DFT results

FeNi6Ge (P4/mmm), neutral Ni on the Ge site, 32-atom cell, from the pure elements / vdW-DF2 (remark: doubtful: it includes the strain energy of another functional's geometry) / formation energy: -0.06 eV